Calculated properties

Q: What does LDA give for In2Sb2TeS5 in Cm?
A: The mixing enthalpy with respect to P3m1 InSbS3 and P3m1 InSbTe3 is 57.36 meV atom⁻¹.